Calculated properties

Q: What does a dielectric-dependent hybrid + spin-orbit coupling give for the β-Ga<sub>2</sub>O<sub>3</sub>/β-In<sub>0.25</sub>Ga<sub>1.75</sub>O<sub>3</sub> heterojunction on a (010) β-AlIn<sub>0.5</sub>Ga<sub>0.5</sub>O<sub>3</sub> substrate?
A: The barrier height for electrons going from β-Ga<sub>2</sub>O<sub>3</sub> to β-In<sub>0.25</sub>Ga<sub>1.75</sub>O<sub>3</sub> is -0.197 eV, the calculated band gap E<sub>g</sub> of β-Ga<sub>2</sub>O<sub>3</sub> is 4.93 eV and the calculated band gap E<sub>g</sub> of β-In<sub>0.25</sub>Ga<sub>1.75</sub>O<sub>3</sub> is 4.78 eV.

Q: What does r²SCAN+rVV10 give for CaB<sub>2</sub>O<sub>4</sub> (001) [Pbcn] on CsCl (110) [Pm-3m]?
A: The work of separation (WoS) is 0.285 J m⁻², the minimum interfacial distance is 3.17 Å and the dipole-induced potential shift at the interface is -0.223 eV.